When Mo impurity in zirconium diboride (space group P6/mmm) (chemical potentials bounded by the elemental phases or spontaneous vacancy formation, competing compounds not considered) is calculated with RPBE on r2SCAN geometries (remark: the same calculation in r2SCAN missed its lab check; may not be converged with the cell's size; this route is in doubt), the activation energy for Zr-vacancy-mediated diffusion at equilibrium under Zr-rich conditions, referenced to the most stable site is 10.65 eV and the activation energy for Zr-vacancy-mediated diffusion at equilibrium under B-rich conditions, referenced to the most stable site is 7.66 eV.
When Mo impurity in zirconium nitride (space group Fm-3m) (chemical potentials bounded by the elemental phases or spontaneous vacancy formation, competing compounds not considered) is calculated with DFT (r2SCAN) (remark: this method missed its lab check), the activation energy for Zr-vacancy-mediated diffusion at equilibrium under Zr-rich conditions, referenced to the most stable site is 6.00 eV and the activation energy for Zr-vacancy-mediated diffusion at equilibrium under N-rich conditions, referenced to the most stable site is 3.78 eV.